First-principles data

Calculations on the (Hᵢ–C_{O}) defect complex in m-HfO₂ (4-coordinate O site, mean O–Hf bond length 2.20 Å, spin-only moments 1 μB (charge 0) and 0 μB (charge -1), charge 0 in a higher-lying local minimum) with DD-r²SCAN (remark: one charge is never the lowest (negative U); such barriers missed their lab check, and real ones can be far lower) yield a classical thermal barrier for electron capture from the 1D configuration-coordinate model, starting charge state 0 of 1.27 eV and a Marcus barrier for conduction-band electron capture by the 0 charge state of 1.28 eV. With HISS, we obtain for the Co_{Ga} defect in wurtzite GaN (spin magnetic moments of 4 and 3 μB in charge states 0 and -1, respectively) (remark: such barriers missed their lab check, and real ones can be far lower) a classical thermal barrier for electron capture from the 1D configuration-coordinate model, starting charge state 0 of 1.91 eV, a Marcus barrier for conduction-band electron capture by the 0 charge state of 1.68 eV and a hole capture barrier from Marcus theory (initial charge state -1) of 0.37 eV. Calculations on the Siᵢ defect in β-Si₃N₄ (spin magnetic moments of 1 and 0 μB in charge states -3 and -4, respectively, metastable in charge state -4) with HSE06 (remark: an unsure charge correction; such barriers missed their lab check, and real ones can be far lower) yield a classical thermal barrier for electron capture from the 1D configuration-coordinate model, starting charge state -3 of 0.06 eV and a Marcus barrier for conduction-band electron capture by the -3 charge state of 0.06 eV.